Simulation summary

Ba2GaGeN in P21/m, Ge vacancy by r2SCAN+rVV10 with HSE06 band edges (remark: further charges may be stable) → transition level above valence band (+2/+1) 0.34 eV, transition level below conduction band (+2/+1) 0.04 eV, transition level above valence band (+1/0) 0.37 eV, transition level below conduction band (+1/0) 0.01 eV
SbPoCl in P6₃mc, hexagonal by r2SCAN+rVV10 → exfoliation energy 24.3 meV/Å², exfoliation energy 125 meV/atom, layer step in vacuum level 1.68 eV, layer thickness between outermost nuclei 3.36 Å
GdₓY₁₋ₓVO₃ (x = 0.875) in Pnma, orthorhombic, chemically disordered alloy by r2SCAN+U → volume 12 Å³/atom
Heusler LuPd₂In in Fm-3m, cubic, (100) surface plane, outermost layer a half layer of Pd, subsurface LuIn by r²SCAN → surface energy 1.5 J/m2
SrB₄S₇ in Pmn2₁, orthorhombic, (110) surface plane, outermost layer B, subsurface S, from the bulk band edges by r²SCAN → ionization energy 6.3 eV
Ba3Rh in Cmcm by r2SCAN+rVV10 → net moment 0.0 μB/atom
wurtzite AlN in P63mc, Ga on Al's site next to a vacancy of N by r²SCAN → transition level above valence band (+3/+2) 0.18 eV, transition level above valence band (+2/+1) 0.30 eV, transition level above valence band (+1/0) 3.41 eV, transition level above valence band (0/-1) 3.96 eV, transition level above valence band (-1/-2) 4.52 eV
CsOH·2H₂O in Pca2₁, orthorhombic, Cl-on-O substitution (ClO), crystallographic site 4a located at 0.2, 0.19, 0.69 by r2SCAN with HSE06 band edges → transition level above valence band (+1/-1) 4.58 eV, transition level below conduction band (+1/-1) 1.85 eV
Sr1.1Ba1.9V2O8 in R-3m, random alloy by r²SCAN → volume 15 Å³/atom
CaV₂O₄ in Fddd, orthorhombic, (001) surface plane, outermost layer a half layer of Ca, subsurface 2 O, from the bulk band edges by r2SCAN+U → ionization energy 3.8 eV
Gd₃ONSe₂ in C2/m, monoclinic, neutral Se vacancy (VSe), 4i site at (0.21, 0, 0.15), Se-rich conditions by r²SCAN → unrelaxed formation energy 4.73 eV, change of net moment 0.0 μB
Bi₂O₂Se in C2/c, monoclinic, (100) surface plane, outermost layer Bi, subsurface O by r2SCAN+rVV10 → tensile surface stress averaged over directions 0.5 N/m
ordered Hf₀.₅Zr₀.₅O₂ in Pc, monoclinic, Ta–La complex (TaHf–LaHf), ordered alloy phase by HSE06 (remark: some electrons of La_Hf–Ta_Hf(-3) may be the host's own; some electrons of La_Hf–Ta_Hf(-4) may be the host's own) → transition level above valence band (-3/-4) 5.28 eV, transition level below conduction band (-3/-4) 0.31 eV
YRuO₄ in P2₁/c, monoclinic, (001) surface plane, outermost layer RuO, subsurface O by r²SCAN → surface energy 1.4 J/m2
ErAgPb in P-62m, hexagonal, (0001) surface plane, outermost layer Er₃Pb, subsurface Ag₃Pb₂ by r²SCAN → work function 3.8 eV
MnₓCo₁₋ₓPt₃ (x = 0.5) in Pm-3m, cubic, chemically disordered alloy by r²SCAN → mean sizes of spin moments in atomic spheres (Co) 2.32 μB, mean sizes of spin moments in atomic spheres (Mn) 4.08 μB, mean sizes of spin moments in atomic spheres (Pt) 0.27 μB